We ran a mean-field microkinetic model on rev-vdW-DF2 (worse than guessing on published processes) on thermal atomic layer deposition of Al3Ti from sequential pulses of TiF4 and AlH3(N(CH3)3) on the Al-terminated Al3Ti(110) surface (doses: 10 Pa for 2 s then 100 Pa for 10 s, with 5 s purges) (remark: this model missed its lab check; some by-products' volatility is assumed; saturation is unsure, as dense layers rebuild the surface; the cycles deposit an excess of the co-reactant's metal, off the film's composition, with solid AlF3 favoured; the co-reactant alone keeps depositing its own metal) and found that its net number of Al atoms deposited per unit area per cycle at 200 °C is 1.3e+07 atoms/nm² and its net number of Ti atoms deposited per unit area per cycle at 200 °C is 3.1 atoms/nm².

When thermal ALD of Al3Sc on Al/Sc-terminated Al3Sc(111) from ScCp2Cl, then AlCl3, then H2 (doses: 10 Pa for 2 s then 100 Pa for 10 s then 100 Pa for 10 s, with 5 s purges) is calculated with a mean-field microkinetic model on r2SCAN+rVV10//rev-vdW-DF2 (worse than guessing on published processes) (remark: this model missed its lab check; the model has no sink for the precursor's carbon, so any that stays limits growth; etching, with solid C favoured; that may be false, as this functional puts deposition too far uphill), the net number of Al atoms deposited per unit area per cycle at 400 °C is -0.47 atoms/nm² and the net number of Sc atoms deposited per unit area per cycle at 400 °C is -0.16 atoms/nm².

When thermal ALD of IrAl on Al/Ir-terminated IrAl(110) from Ir(acac)3, then Al(CH3)2Cl, then H2 (doses: 10 Pa for 2 s then 100 Pa for 10 s then 100 Pa for 10 s, with 5 s purges, acac: acetylacetonate) is calculated with a mean-field microkinetic model on r2SCAN+rVV10//rev-vdW-DF2 (worse than guessing on published processes) (remark: this model missed its lab check; the model has no sink for the precursor's carbon, so any that stays limits growth; some by-products' volatility is assumed; saturation is unsure, as dense layers rebuild the surface; no growth of IrAl; that may be false, as this functional puts deposition too far uphill; not yet steady), the net number of Al atoms deposited per unit area per cycle at 400 °C is 0.19 atoms/nm² and the net number of Ir atoms deposited per unit area per cycle at 400 °C is 0.012 atoms/nm².

We ran a mean-field microkinetic model on RPBE//rev-vdW-DF2 (worse than guessing on published processes) on thermal ALD of TiAl on Al-terminated γ-TiAl(110) from Ti(CH3)Cl3, then AlCl3, then H2 (doses: 10 Pa for 2 s then 100 Pa for 10 s then 100 Pa for 10 s, with 5 s purges) (remark: this model missed its lab check; growth from the precursor alone may be false; the model has no sink for the precursor's carbon, so any that stays limits growth; saturation is unsure, as dense layers rebuild the surface; etching, with solid C favoured; that may be false, as this functional puts deposition too far uphill; the amount may depend on the film's assumed reach; the precursor alone deposits more if its residues can form a compound) and found that its net number of Al atoms deposited per unit area per cycle at 400 °C is -7.5 atoms/nm² and its net number of Ti atoms deposited per unit area per cycle at 400 °C is -7.5 atoms/nm².

We ran a mean-field microkinetic model on optB88-vdW//rev-vdW-DF2 (worse than guessing on published processes) on NiAl-on-NiAl(110) thermal ALD (Al/Ni-terminated starting surface, NiCl2 pulse, then Al(CH3)2Cl pulse, then H2 pulse) (doses: 10 Pa for 2 s then 100 Pa for 10 s then 100 Pa for 10 s, with 5 s purges) (remark: this model missed its lab check; growth from the precursor alone may be false; self-limited growth, off the film's composition) and found that its net number of Al atoms deposited per unit area per cycle at 200 °C is 0.00 atoms/nm² and its net number of Ni atoms deposited per unit area per cycle at 200 °C is 4.2 atoms/nm².

We ran a mean-field microkinetic model on rev-vdW-DF2 (worse than guessing on published processes) on thermally activated (plasma-free) ALD of Al3Ta on Al3Ta(110) with Al termination, half-cycles in the order Ta(CH3)3Cl2, AlH(CH3)2 (doses: 10 Pa for 2 s then 100 Pa for 10 s, with 5 s purges) (remark: this model missed its lab check; growth from the precursor alone may be false; the model has no sink for the precursor's carbon, so any that stays limits growth; whether it grows is reversed if a metal atom can join or leave the film with one halogen; saturation is unsure, as dense layers rebuild the surface; the cycles deposit an excess of the co-reactant's metal, off the film's composition, with solid TaC favoured; the amount may depend on the film's assumed reach; the co-reactant alone keeps depositing its own metal) and found that its net number of Al atoms deposited per unit area per cycle at 400 °C is 21000 atoms/nm² and its net number of Ta atoms deposited per unit area per cycle at 400 °C is 20 atoms/nm².

When thermal ALD of RuAl on Al-terminated RuAl(100) from Ru(chd)(CO)3, then AlH3(N(CH3)3) (doses: 10 Pa for 2 s then 100 Pa for 10 s, with 5 s purges, chd: 1,3-cyclohexadiene) is calculated with a mean-field microkinetic model on r2SCAN+rVV10//rev-vdW-DF2 (worse than guessing on published processes) (remark: this model missed its lab check; growth from the precursor alone may be false; the model has no sink for the precursor's carbon, so any that stays limits growth; some by-products' volatility is assumed; no growth of RuAl, with solid C favoured; that may be false, as this functional puts deposition too far uphill), the net number of Al atoms deposited per unit area per cycle at 100 °C is 0.00 atoms/nm² and the net number of Ru atoms deposited per unit area per cycle at 100 °C is 0.00 atoms/nm².

We ran a mean-field microkinetic model on r2SCAN+rVV10//rev-vdW-DF2 (worse than guessing on published processes) on thermal ALD of RhAl on Al/Rh-terminated RhAl(110) from Rh(acac)(CO)2, then Al(N(CH3)2)3, then H2 (doses: 10 Pa for 2 s then 100 Pa for 10 s then 100 Pa for 10 s, with 5 s purges, acac: acetylacetonate) (remark: this model missed its lab check; the model has no sink for the precursor's carbon, so any that stays limits growth; saturation is unsure, as dense layers rebuild the surface; self-limited growth, off the film's composition, with solid Al2O3 favoured; the cycles swing, perhaps falsely, and their mean is taken) and found that its net number of Al atoms deposited per unit area per cycle at 200 °C is 0.00 atoms/nm² and its net number of Rh atoms deposited per unit area per cycle at 200 °C is 4.0 atoms/nm².

We ran a mean-field microkinetic model on optB88-vdW//rev-vdW-DF2 (worse than guessing on published processes) on thermal ALD of CuAl2 on Al-terminated θ-CuAl2(001) from Cu(hfac)2, then AlI3, then H2 (doses: 10 Pa for 2 s then 100 Pa for 10 s then 100 Pa for 10 s, with 5 s purges, hfac: hexafluoroacetylacetonate) (remark: this model missed its lab check; the precursor already loosens a ligand as it lands; the model has no sink for the precursor's carbon, so any that stays limits growth; saturation is unsure, as dense layers rebuild the surface; no growth of CuAl2, with solid Al2O3 favoured; that may be false, as this functional puts deposition too far uphill) and found that its net number of Al atoms deposited per unit area per cycle at 100 °C is 0.00 atoms/nm² and its net number of Cu atoms deposited per unit area per cycle at 100 °C is 0.00 atoms/nm².

We ran a mean-field microkinetic model on RPBE//rev-vdW-DF2 (worse than guessing on published processes) on thermal ALD of CoAl on Al/Co-terminated CoAl(110) from CoCp2, then AlI3, then H2 (doses: 10 Pa for 2 s then 100 Pa for 10 s then 100 Pa for 10 s, with 5 s purges) (remark: this model missed its lab check; the model has no sink for the precursor's carbon, so any that stays limits growth; no growth of CoAl; that may be false, as this functional puts deposition too far uphill) and found that its net number of Al atoms deposited per unit area per cycle at 100 °C is 0.00 atoms/nm², its net number of Co atoms deposited per unit area per cycle at 100 °C is 0.00 atoms/nm², its net number of Al atoms deposited per unit area per cycle at 200 °C is 0.00 atoms/nm², its net number of Co atoms deposited per unit area per cycle at 200 °C is 0.00 atoms/nm², its net number of Al atoms deposited per unit area per cycle at 400 °C is 0.00 atoms/nm² and its net number of Co atoms deposited per unit area per cycle at 400 °C is 0.00 atoms/nm².